DFT results

crystal	space group	case	method	remark	result
SnGeSi2O8	Pm	1/1 superlattice	DFT (PBEsol)	-	computed Eg 2.29 eV
BiSnSbS4	-	two-dimensional crystal	DFT (r2SCAN)	doubtful	valence band maximum below the vacuum level 5.97 eV